Within r2SCAN + harmonic transition-state theory, a normally bonded Si-Si pair close to the interface in SiO$_{2}$-on-Si(001) model 3 (1.6 Å into the Si from interface 1, total charge 0, reaction: Si-Si + H2S → Si-SH + H-Si) (remark: one path at one site in one model; an end point may not be fully relaxed; more than one step, with one saddle converged; the products have a lower arrangement; only H's modes are counted, with one too many at the saddle; no tunnelling; not checked against measurements) is found to have a deuterium kinetic isotope effect (k$_{H}$/k$_{D}$) for the backward reaction at 125 °C of 1.1 and a deuterium kinetic isotope effect (k$_{H}$/k$_{D}$) for the backward reaction at 400 °C of 1.0.
a vacant oxygen site near the boundary between (001)-oriented SnO and its amorphous Al$_{2}$O$_{3}$ overlayer (1.7 Å into the amorphous Al2O3 from interface 1, total charge +1, reaction: H in the O vacancy → the vacancy + H on a nearby anion) was studied in r2SCAN+rVV10 + harmonic transition-state theory (remark: one path at one site in one model; the products have a lower arrangement; only H's modes are counted; no tunnelling; not checked against measurements), where its deuterium kinetic isotope effect (k$_{H}$/k$_{D}$) for the backward reaction at 125 °C equals 4.0 and its deuterium kinetic isotope effect (k$_{H}$/k$_{D}$) for the backward reaction at 400 °C equals 2.4.
Within r2SCAN + harmonic transition-state theory, a three-coordinate Ge site (all three neighbors Si) close to the interface in SiO$_{2}$-covered unstrained Si$_{0.75}$Ge$_{0.25}$(001) (0.5 Å into the Si0.75Ge0.25 from interface 2, total charge 0, reaction: Ge• + H2O → Ge-OH + H) (remark: one path at one site in one model; the released atom ends up bonded, not free; only H's modes are counted; no tunnelling; not checked against measurements) is found to have a deuterium kinetic isotope effect (k$_{H}$/k$_{D}$) for the backward reaction at 125 °C of 2.2 and a deuterium kinetic isotope effect (k$_{H}$/k$_{D}$) for the backward reaction at 400 °C of 1.7.